Computed values

r2SCAN+rVV10 predicts that Ru adatom on a free-standing 1T-HfSe$_2$ monolayer containing a single top-layer Se vacancy (where it lands from above, in a periodic sheet of 47 atoms) has an ε$_{HOMO}$ relative to E$_{vac}$ on the atom's side of -5.83 eV and a bottom empty electronic level, measured from the vacuum level on the side where the atom sits of -4.84 eV. r2SCAN on r2SCAN+rVV10 geometries gives one Ne atom in amorphous Nb2O5 (at one cell's bottleneck, in a ring of 6 Nb and 6 O atoms, centred 2.04 Å from the nearest atom of the undisturbed glass, closest contact Ne to O 2.56 Å) (remark: not checked against measurements; a learned potential made the glass; bonds of the glass change) an activation energy for permeation, from the gas phase to the top of the easiest path through the glass of 0.30 eV and a bottleneck energy of the easiest diffusion path through the glass, relative to the most stable site of 0.35 eV. harmonic transition-state theory on RPBE//rev-vdW-DF2 gives MoO$_2$Br$_2$* → MoO$_2$Br* + Br* on Mo(110) precovered with 6.2 O/nm² (1.12 nm² cell) (remark: the layer rearranges into a higher form than its reference, and a lower one may exist; may be too fast, as any rise to the separated fragments isn't counted) a log₁₀ of the reaction probability per gas-surface collision at 300 °C, without blocking by the layer of 0.0. transition-state theory on ωB97M-V//r2SCAN+rVV10 predicts that the reaction N-H* + HfI4 → N-HfI3* + HI at a full inhibitor layer of acetylacetone (enol) (bound by Hacac + NH2* → C5H7O2* + NH3; 3.4 per nm²), less one molecule per cell, on amorphous Si$_3$N$_4$ with surface densities of 4.3 NH$_2$ and 4.3 NH per nm² (1.16 nm² cell, gas at 10 Pa) (remark: not checked against measurements; from a constrained structure, not a true saddle; its edge-sharing tetrahedra may be unusually reactive; one patch of a glass that a learned potential made; the slab has a lower form; with estimated vibrations) has a log10 of net reaction events per site per second at 150 °C, disregarding competing reactions of -22.1, a log10 of net reaction events per site per second at 250 °C, disregarding competing reactions of -15.6 and a log10 of net reaction events per site per second at 350 °C, disregarding competing reactions of -12.0. PW6B95-D3(BJ)//ωB97X-D3(BJ) gives the gas-phase protolysis WH2Cp2 + HCOOH → WH2(HCOO)Cp + CpH (remark: the same calculation in ωB97M-V missed its lab check on transition metals' reaction enthalpies) a Δ$_r$H(298 K) of 149.9 kJ/mol. LAK on r2SCAN geometries predicts that a Zn atom (neighbours O at 1.95, 1.98 and 2.12 Å; H at 1.63 Å; nearest metal In at 2.95 Å; 1.63 Å from the defect) at an O vacancy holding one H (charge +1; as H on metal; the missing O was bonded to 1 In and 3 Zn; nearest metals Zn at 1.9 Å, Zn at 2.0 Å, Zn at 2.1 Å, Zn at 2.7 Å and In at 3.0 Å) in amorphous In-Zn mixed oxide with a molar In-to-Zn ratio of 1:1 (remark: such values missed their lab check; a learned potential made the glass; includes a lasting rearrangement of the glass) has a zinc-67 quadrupolar coupling C_Q of 26.2 MHz and an EFG asymmetry parameter η of 0.72. r2SCAN+rVV10//rev-vdW-DF2 gives the reaction TaBr3* → TaBr2* + Br* on Al-terminated Al3Ta(110) (remark: the same calculation in rev-vdW-DF2 missed its lab check) a forward barrier E$_a$,fwd, referenced to the adsorbed reactant of 0.33 eV. r2SCAN-D4//ωB97X-D3(BJ) gives the gas-phase dissociative electron attachment e⁻ + Ru(CO)(PMe3) → Ru(PMe3)⁻ + CO (remark: not checked against measurements; a ground state's spin is unsure) a thermochemical reaction threshold ΔE(0 K) of 2.02 eV.